1. SrSnPCl [R3m]: PET-OMat-S (machine-learned potential) (remark: doubtful: it relaxed to a cell whose proportions differ from the given one's by over 8%) bulk modulus 22 GPa